crystal  symmetry  system  functional  remark  result
Fe2 Ru1 Sc3 Si3  Amm2, orthorhombic  -  PBEsol  -  net magnetic moment μ 0.06 μ_B/atom
L12 Pt$_{3}$In  Pm-3m, cubic  Ge-for-Pt substitution (GePt), 1 out of 24  r2SCAN  -  lattice parameter along the a axis 4.017 Å; ⟨d$_{NN}$⟩ (dopant site, 12-fold coordination) 2.819 Å; change in average atomic volume 0.176 %
omega-phase Ti  -  substitutional La atom (LaTi) (14-fold site), 11.1% La-doped  HSE03  -  density of states within about 0.4 eV of the Fermi energy 0.953 states/eV per atom
(010)-oriented Ga2 Se1 Te2 surface  Cc, monoclinic  14.0 Å slab  HISS  -  valence band maximum below the vacuum level 5.83 eV
B1 Cu1 Ir1  Fdd2, orthorhombic  -  LDA  doubtful: it includes the strain energy of another functional's geometry  ΔE$_{f}$ -0.16 eV/atom
Ni1 Sb1 Sn1  Pmn2$_{1}$, orthorhombic  -  HSE06  doubtful: it includes the strain energy of another functional's geometry  ΔE$_{f}$ -0.22 eV/atom
Sn1 Ti3  Pm-3m, cubic  Bi-for-Sn substitution (BiSn), 1 out of 8  vdW-DF2  -  density of states within about 0.4 eV of the Fermi energy 1.633 states/eV per atom
orthorhombic PtSi  Pnma  Re substituting for Pt, 1 in 16  HSE06  -  density of states within about 0.4 eV of the Fermi energy 0.191 states/eV per atom